First-principles data

HSE06+D3(BJ) run on Bi5SbS4Te5 (Cm, #8), Bi-site Ge (site 2 of 5), 20% Ge finished: computed widest gap in the density of states around EF = 0.300 eV, computed HOMO-LUMO energy gap ΔEHL = 0.000 eV
PBEsol+D3 run on LaOH (R-3m, #166), neutral H vacancy, 24-atom cell finished: computed widest gap in the density of states around EF = 2.114 eV, computed HOMO-LUMO energy gap ΔEHL = 0.400 eV